DFT results

Compound  Space group  Functional  Atomic volume [Å3/atom]
C2N2NbTa3  Pmm2, No. 25  r2SCAN  11.1